First-principles data

- Bi2O2S [Pnnm], (100) surface, 3.8 Å film: r2SCAN+rVV10 electron affinity 3.1 eV